Simulation summary

With PBE, we obtain for the (110) surface of In (Im-3m) (21.5 Å film) a mean nearest-neighbor separation of 3.256 Å, a slab thickness between the outermost nuclei of 18.65 Å and a minimum nearest-neighbour distance of 3.229 Å.

With r2SCAN, we obtain for a slab cut parallel to the (001) plane of Mo (about 8 Å thick, with Ta for the outermost Mo) an electronic DOS in a window of about ±0.2 eV centered on the Fermi energy of 1.078 states/eV per atom.

With PBEsol, we obtain for a (11-20) slab of I1 Mg1 P1 Zn1 (P3m1, No. 156) (4.3 Å film) a theoretical lowest direct bandgap of 2.395 eV.

When Mg1 O3 Si1 (perovskite (orthorhombic), Pnma) is measured, the bulk modulus is 246.4 GPa (298 K, adiabatic). With SevenNet-0 (machine-learned potential), we obtain for Mg1 O3 Si1 (Ibam, No. 72) a compression modulus of 116 GPa.